DFT results

[r²SCAN] Ni7Co (R-3m, rhombohedral), lattice fixed to that of Fe7Co: magnetic moment = 0.82 μ_B/atom
[DFT-LDA] MnPtCoGe (F-43m, cubic): magnetic moment = 1.22 μ_B/atom
[GGA-PBEsol] Sc3NbCo4 (P4/mmm): magnetic moment = 0.20 μ_B/atom
[r²SCAN] TiMo4Co (C2/m): magnetic moment = 0.33 μ_B/atom